Calculated properties

1. amorphous InGaZnO4, Ga atom (bonded to 4 O; 3.13 Å from the defect) at interstitial H (charge -1; as H on metal; nearest metals Ga at 1.6 Å, Ga at 2.6 Å, In at 2.7 Å, Zn at 2.9 Å and Ga at 3.0 Å): LAK on r2SCAN geometries (remark: such values missed their lab check; a learned potential made the glass; usually not the lowest form at this charge) nuclear quadrupole coupling constant C_Q of ⁷¹Ga 20.5 MHz
2. bare Ru(0001), reaction Hf(OtBu)4 → Hf(OtBu)3* + OtBu* (Hf(OtBu)4 = tetrakis(tert-butoxo)hafnium) at a full inhibitor layer of butanal (bound by butanal → C4H7O* + ½ H2; 3.8 per nm²), less one molecule per cell,, 1.57 nm² cell: optB88-vdW//r2SCAN+rVV10 (remark: not checked against measurements; the inhibitors move aside, over an unknown barrier) energy of the adsorbed products relative to the separated reactants -0.63 eV
3. otherwise Cl-covered Si(001)-2×1, reaction AsH2C(CH3)3(g) → AsHC(CH3)3* + H* (dissociative adsorption) at the two atoms of one dimer (bare Si and bare Si), 2.36 nm² cell: r2SCAN+rVV10 length of the new arsenic–silicon bond in the reaction product 2.40 Å, length of the new hydrogen–silicon bond in the reaction product 1.49 Å
4. borophosphosilicate glass with a 3:2:14 molar ratio of boron to phosphorus to silicon (model composition Si28B6P4O75), reaction Si-O + HF → Si-F + H-O of one molecule with one Si-O bond, one scissile bond of 1.6 Å selected for a low-lying transition state, with 4 O around the target Si and 2 Si around the leaving O, whose other bond is at 138° to it: r2SCAN+rVV10 (remark: not checked against measurements; the glass is a bond-switching model) insertion energy of the intact molecule from the gas phase to a site beside the bond in the empty glass -0.41 eV
5. amorphous Al2O3 on amorphous SiO2, O atom (bonded to 2 Si at 1.67 to 1.81 Å and 1 Al at 1.89 Å; 4.6 Å from the defect's centre; 0.5 Å into the amorphous Al2O3 from the interface) at an O vacancy (charge +2; 1.7 Å into the amorphous SiO2 from the interface) in a stack: PBEsol ΔSCF on HSE06 geometries (remark: atoms' shifts narrowly missed their lab check; one small model of the interface; atoms move off their sites; not converged with the cell's size) O 1s CLS vs. the same atom with the defect absent 3.64 eV, O 1s initial-state shift referenced to the same atom without the defect 3.77 eV, final-state contribution to the O 1s core-level shift relative to the same atom without the defect -0.13 eV
6. amorphous In-Ga-Zn oxide (In:Ga:Zn = 2:1:2), O atom (bonded to 2 In and 2 Zn; 2.79 Å from the defect) at an O vacancy (charge +2; the missing O was bonded to 1 Ga and 3 Zn; nearest metals Ga at 2.1 Å, Zn at 2.2 Å, Zn at 2.3 Å, Zn at 2.7 Å and Zn at 3.2 Å): r2SCAN (remark: not checked against measurements; a learned potential made the glass; includes a lasting rearrangement of the glass; without the cell's charged background, about 0.2 eV higher per unit of positive charge; with the core hole its sign may differ) initial-state O 1s core-level binding energy shift relative to the O average in the defect-free film 0.56 eV, initial-state oxygen 1s core-electron binding energy minus that of the same atom without the defect 0.30 eV
7. dication [Y(C2H4NO2)(H2O)6]²⁺ in water, dodecahedral, singlet, ligand bound by 1 amine N and 1 carboxyl O; ligand, in any protonation state: glycinate: B3LYP-D4/C-PCM with 12 explicit outer waters average distance from yttrium to the coordinated carboxyl oxygen 2.312 Å, mean yttrium–amine nitrogen bond length 2.523 Å, average Y–OH₂ bond length 2.420 Å, number of H-bonds donated by the solute to the outer waters 12, total number of HBs accepted from the outer solvating waters 4
8. amorphous In-Ga-Zn-O (In:Ga:Zn = 3:1:1), O atom (bonded to 1 In, 1 Ga and 1 Zn; 2.44 Å from the defect) at interstitial H (charge -1; as H on metal; nearest metals Ga at 1.7 Å, In at 1.8 Å, Zn at 2.7 Å, In at 3.2 Å and In at 3.3 Å): HSE06 on r2SCAN geometries (remark: such values missed their lab check; a learned potential made the glass; usually not the lowest form at this charge) NQCC C_Q for ¹⁷O 3.75 MHz
9. GaAs (gallium arsenide) in F-43m, Te substituting for As at the (110) antiphase boundary, with an in-plane translation away from the ideal structure, q = +1: r2SCAN (VASP) Bader charge on Te at the site closest to the fault plane -0.3 e, closest tellurium–arsenic contact at the position nearest the plane of the fault 2.625 Å, off-site shift Δr(Te) at the site closest to the fault 0.02 Å, net atomic charge of Te from Bader analysis, far from the fault -0.5 e, smallest tellurium–gallium separation well away from the fault 2.682 Å, off-center displacement of Te far from the fault 0.00 Å
10. SiH3(NMe2) adsorbed on chlorinated rutile TiO2(110), with 2.6 terminal Cl and 2.6 bridging Cl per nm², non-dissociative adsorption, θ = 0.87 nm⁻²: RPBE-D3//r2SCAN+rVV10 (remark: not checked against measurements; depends on the slab's thickness; at best metastable, as a reacted form is lower in r2SCAN+rVV10) adsorption energy (negative if bound) -0.88 eV
11. TaSi2 (tantalum silicide) in P6222, Vac(Si) center: PBEsol (remark: the same calculation in r2SCAN missed its lab check on diffusion in compounds) effective formation energy at 300 °C and exact stoichiometry 2.10 eV
12. TS1 (aqueous Ge–Si cleavage by OH⁻, Ge(OH)3-SiH3 cluster model of SiGe), 3 further explicit waters, etchant at 1 mol/L, associative path; at this point: Ge-O forms: ωB97M-V/SMD//B3LYP-D4 Wiberg bond index (WBI) for the Ge-Si bond to the departing group 0.92, charge of the central Ge in Knizia's intrinsic atomic orbital scheme 1.31 e, IAO charge on the leaving Si 0.42 e, WBI of the forming Ge–O bond 0.10